Computed values

We ran r2SCAN on rhombohedral Mg<sub>2</sub>P<sub>3</sub>RbZn<sub>2</sub> (R-3m) and found that its average volume per atom is 22 Å3/atom.
When tetragonal Ga<sub>4</sub>PtRh<sub>3</sub> (I4/mmm) is calculated with r2SCAN, the average volume per atom is 14 Å3/atom.
When tetragonal HgIRb (P4/nmm) is calculated with r²SCAN+rVV10, the average volume per atom is 41 Å3/atom.
We ran r2SCAN on Cu7Ag (P4/mmm) and found that its average volume per atom is 12 Å3/atom.
We ran r²SCAN+rVV10 on CsZn4Sb3 (P4/mmm) and found that its average volume per atom is 27 Å3/atom.
When hexagonal BaIn<sub>2</sub>O<sub>7</sub>Zn<sub>3</sub> (P6<sub>3</sub>mc) is calculated with r2SCAN, the average volume per atom is 14 Å3/atom.
When rhombohedral Ga<sub>3</sub>Ni<sub>4</sub>Si (R3) is calculated with r2SCAN, the average volume per atom is 12 Å3/atom.
When cubic AgAu<sub>2</sub>La (Fm-3m) is calculated with r2SCAN, the average volume per atom is 23 Å3/atom.